Simulation summary

When Sn on Al's site in wurtzite AlN (P63mc) (charge 0, spin 1/2, about Cs symmetry, nucleus: Al with 4 N at 1.88 to 1.91 Å, 3.0 Å from the atom with the most spin, mean of 2 alike) is calculated with PBEsol on HSE06 geometries (remark: this charge is never the stable one; the isotropic part lacks core polarization), the ²⁷Al Fermi contact coupling A_iso is -6.24 MHz and the ²⁷Al dipolar hyperfine coupling b (A∥ = a_iso + 2b) is 1.02 MHz.
When lanthanum replacing aluminum neighboring carbon replacing oxygen in α-Al2O3 (R-3c, #167) (charge -1, spin 1/2, about C1 symmetry, nucleus: Al with 5 O at 1.84 to 2.07 Å and 1 C at 1.91 Å, 1.91 Å from the atom with the most spin) is calculated with r2SCAN on HSE06 geometries (remark: the isotropic part lacks core polarization), the ²⁷Al Fermi contact coupling A_iso is -43.3 MHz and the ²⁷Al dipolar hyperfine coupling b (A∥ = a_iso + 2b) is 2.33 MHz.